Q: What does DFT (r2SCAN) give for the recoil ejection of SiBr3 from the surface of Br-modified Si(100) (8.5 Br atoms/nm² added to the clean p(2×2) buckled-dimer surface) (kick along the outward normal to the group SiBr3 as a whole, which has 1 Si-Si bond to the surface and whose Si lies 1.48 Å below the highest atom, 1.18 nm² cell at 0 K) (remark: this method missed its lab check on differences between elements' cohesive energies)?
A: The frozen-geometry removal energy E_rem of neutral SiBr3 is 2.35 eV.

Task: estimate the HSE06 on r2SCAN geometries result for the recoil ejection of H2O from the surface of (0001) surface of α-quartz SiO2 bearing 9.7 geminal silanols per nm², with 4.2 HCl per nm² added (kick along the outward normal to the group H2O as a whole, which has 1 O-Si bond to the surface and whose O lies 3.30 Å below the highest atom, 1.44 nm² cell at 0 K) (remark: not checked against measurements).
Answer: frozen-geometry removal energy E_rem of neutral H2O 4.42 eV

Task: estimate the r2SCAN+rVV10 on r2SCAN geometries result for the recoil ejection of B from the surface of free monolayer of h-BN (kick 50° from the outward normal at a random open azimuth to the B atom, which has 3 B-N bonds to the surface and is outermost, 4.06 nm² cell at 0 K) (remark: not checked against measurements).
Answer: frozen-geometry removal energy E_rem of neutral B 16.97 eV

Q: What does DFT (r2SCAN) give for the recoil ejection of F from the surface of initially bare cubic TaN(100), then modified (added F: 7.8 per nm²) (kick along the outward normal to the F atom, which has 1 F-Ta bond to the surface and is outermost, 0.77 nm² cell at 0 K) (remark: not checked against measurements; r2SCAN probably overstates the slab's magnetism)?
A: The frozen-geometry removal energy E_rem of neutral F is 6.02 eV.

Q: What does RPBE on r2SCAN geometries give for the recoil ejection of H3O from the surface of amorphous HfO2 with 6.7 OH per nm², then modified (added HCl: 6.7 per nm²) (kick along the outward normal to the group H3O as a whole, which has no covalent bonds to the surface and whose O lies 0.41 Å below the highest atom, 1.19 nm² cell at 0 K) (remark: not checked against measurements; it's an ion on the surface but leaves neutral, so this includes moving an electron; a learned potential made the glass)?
A: The frozen-geometry removal energy E_rem of neutral H3O is 5.84 eV.

Task: estimate the DFT (r2SCAN) result for the recoil ejection of Ga from the surface of GaAs(100)-(2×2), ending in As-S pairs (kick along the outward normal to the Ga atom, which has 3 Ga-As and 1 Ga-S bonds to the surface and lies 1.50 Å below the highest atom, 1.28 nm² cell at 0 K) (remark: not checked against measurements).
Answer: frozen-geometry removal energy E_rem of neutral Ga 6.49 eV

Task: estimate the HSE06 on r2SCAN geometries result for the recoil ejection of GeH from the surface of Si0.5Ge0.5(100)-(2×1), with one H on each dimer atom (kick 50° from the outward normal at a random open azimuth to the group GeH as a whole, which has 2 Ge-Ge and 1 Ge-Si bonds to the surface and whose Ge lies 1.45 Å below the highest atom, 1.22 nm² cell at 0 K) (remark: not checked against measurements).
Answer: frozen-geometry removal energy E_rem of neutral GeH 6.12 eV

Q: What does DFT (r2SCAN) give for the recoil ejection of ZnCl from the surface of wurtzite-phase ZnO (10-10), bare prior to replacing O with 2 Cl (4.5 per square nanometre) (kick along the outward normal to the group ZnCl as a whole with ligands that it shared with its neighbours, which has 1 Zn-O, 2 Zn-Cl and 1 Cl-Zn bonds to the surface and whose Zn lies 1.23 Å below the highest atom, 1.34 nm² cell at 0 K) (remark: not checked against measurements)?
A: The frozen-geometry removal energy E_rem of neutral ZnCl is 6.34 eV.

Q: What does r2SCAN+rVV10 on r2SCAN geometries give for the recoil ejection of O from the surface of initially adsorbate-free Cu(111) slab with O added at an areal density of 13.7 nm⁻² (kick along the outward normal to the O atom, which has 3 O-Cu bonds to the surface and is outermost, 0.66 nm² cell at 0 K) (remark: the same calculation in r2SCAN missed its lab check on differences between elements' cohesive energies)?
A: The frozen-geometry removal energy E_rem of neutral O is 6.65 eV.

Q: What does RPBE on r2SCAN geometries give for the recoil ejection of In from the surface of bare bixbyite In2O3(111) (kick along the outward normal to the In atom, which has 5 In-O bonds to the surface and lies 0.87 Å below the highest atom, 1.78 nm² cell at 0 K) (remark: not checked against measurements)?
A: The frozen-geometry removal energy E_rem of neutral In is 10.14 eV.

Task: estimate the RPBE on r2SCAN geometries result for the recoil ejection of Br from the surface of initially adsorbate-free Al(111) slab with Br added at an areal density of 1.2 nm⁻² (kick along the outward normal to the Br atom, which has 1 Br-Al bond to the surface and is outermost, 0.83 nm² cell at 0 K) (remark: the same calculation in r2SCAN missed its lab check on differences between elements' cohesive energies).
Answer: frozen-geometry removal energy E_rem of neutral Br 2.73 eV

Task: estimate the r2SCAN+rVV10 on r2SCAN geometries result for the recoil ejection of InBr from the surface of initially bare amorphous InGaZnO4, with O replaced by 2 Br at 3.4 per nm² (kick along the outward normal to the group InBr as a whole, which has 3 In-O and 2 In-Br bonds to the surface and whose In lies 1.86 Å below the highest atom, 1.16 nm² cell at 0 K) (remark: not checked against measurements; a learned potential made the glass).
Answer: frozen-geometry removal energy E_rem of neutral InBr 7.02 eV